LuPt2Si (Pnma, No. 62), r2SCAN-relaxed structure, c < b < a
functional: r²SCAN + Boltzmann transport with a constant mean free path
remark: not checked against measurements
relative resistivity change in a transverse magnetic field (orbital effect, averaged over three axes, B times mean free path of 100 T nm): 1.7 %
relative resistivity change in a transverse magnetic field (orbital effect, averaged over three axes, B times mean free path of 1000 T nm): 44 %
ordinary (orbital) longitudinal magnetoresistance averaged over three axes at a field–mean-free-path product of 100 T nm: 1.2 %
ordinary (orbital) longitudinal magnetoresistance averaged over three axes at a field–mean-free-path product of 1000 T nm: 33 %

amorphous SiO2 with 4.1 OH per nm², SiCl4 adsorbed, 1.45 nm² cell
functional: transition-state theory on rev-vdW-DF2//r²SCAN+rVV10
remark: not checked against measurements; one patch of a glass that a learned potential made; the reference surface relaxed to a lower form; the slab has a lower form
Arrhenius parameter Ea of molecular desorption at 250 °C: 0.43 eV
base-10 logarithm of the rate constant for desorption of the intact molecule in s⁻¹ at 150 °C: 10.6
base-10 logarithm of the rate constant for desorption of the intact molecule in s⁻¹ at 250 °C: 11.6
base-10 logarithm of the rate constant for desorption of the intact molecule in s⁻¹ at 350 °C: 12.2
base-10 logarithm of the rate constant for desorption of the intact molecule in s⁻¹ at 450 °C: 12.7

4H-CSi, titanium incorporated on the carbon sublattice, site 2b, first coordination shell 4 × Si, average site–Si distance 1.88 Å
functional: HSE06
remark: this method missed its lab check
lowest stable charge state: -1 e

MoBr4* dissociation to MoBr3* + Br* on I/Mo(110) with 5.3 I atoms/nm², in-plane cell area 1.12 nm²
functional: rev-vdW-DF2
remark: this method missed its lab check on clean surfaces' barriers; the barrier may be too high, as the path starts above the reactants' lowest state; the layer rearranges into a higher form than its reference, and a lower one may exist; the barrier may be too low, as DFT didn't follow the whole path; the clean surface's value is doubtful
ETS(covered) − ETS(clean), both relative to the gas phase: 4.43 eV

solid C8H18Cl4Si2 (SMILES CC(C)(C)[Si](Cl)(Cl)[Si](Cl)(Cl)C(C)(C)C), molecular solid, space group: P-1, formula units per primitive cell: 1
functional: r²SCAN-D4//rev-vdW-DF2
remark: the same calculation in rev-vdW-DF2 missed its lab check on differences between like compounds
electronic sublimation energy (no vibrational corrections): 84.3 kJ/mol
enthalpy of sublimation at 298 K: 80.0 kJ/mol
static sublimation energy (D4 dispersion term only): 59.1 kJ/mol

the bcc Mo(110) / C49 ZrSi2(001) junction, listed from the bottom up, matched at 12:3 surface cells, strained by up to 1.9%, each crystal's close-packed rows turned from the last one's by 17°
functional: PBEsol
remark: the same calculation in r2SCAN missed its lab check; an idealized interface
work of adhesion between the lower Mo and the upper ZrSi2: 3.79 J m-2

CH3C* + O* -> CH2C* + OH* on Ir (111)
functional: harmonic transition-state theory on rev-vdW-DF2
remark: this method missed its lab check on barriers
200 °C forward rate constant per site at unit coverages, log10(k/s⁻¹): -3.5
300 °C forward rate constant per site at unit coverages, log10(k/s⁻¹): -0.7
400 °C forward rate constant per site at unit coverages, log10(k/s⁻¹): 1.3
log10 of the site-normalized backward rate constant in s⁻¹ at unit coverages, 300 °C: 3.6

supported Ru_3 cluster on bare α-MoO3(010), no reaction with the surface
functional: PBEsol
remark: the same calculation in r2SCAN+rVV10 missed its lab check; an atom lies within the surface
energy of the heaped or upright form less the flat-lying form: 0.59 eV